compound & space group & case & functional & result & observed \\
\hline
Cr3GeP & P-421m & - & DFT-PBEsol & formation energy 0.1 eV/atom & - \\
CdMnS$_2$ & Cm & -1.6% uniaxial strain parallel to [010] & DFT-PBEsol & net magnetic moment 0.0 μB/atom & - \\
Ca$_3$ZrCAs$_2$ & P-6m2 & - & DFT-PBE & formation energy -0.5 eV/atom & - \\
VSnS4 & P-3m1 & -0.5% uniaxial strain along [1-100] & PBE+D3(BJ) & mean transverse strain 0.151 % & - \\
platinum disulphide (PtS$_2$) & P-3m1 & - & PBE+D3(BJ) & lattice constant a 3.584 Å; lattice constant c 4.644 Å; density 8.329 g/cm³; mean distance to the nearest neighbour 2.396 Å & a = 3.54, c = 5.02 Å (CdI2 type (C6)), density 7.66 g/cm³ (298 K) \\
PbTiO$_2$Te & P4mm & - & SevenNet-l3i5 (machine-learned potential) & shear modulus (Hill average) 21.54 GPa; Young's modulus (Hill average) 58.42 GPa; elastic constant C11 130.0 GPa; elastic constant C12 69.08 GPa; elastic constant C13 46.89 GPa; elastic constant C33 69.46 GPa & - \\
TaNb & P4/nmm & ordered P4/nmm structure with 25% unlike-atom pairs & PET-OMat-S (machine-learned potential) & formation energy 0.0 eV/atom & - \\
Ni$_2$TiVO$_6$ & R3 & - & PBE+U & formation energy -2.3 eV/atom & - \\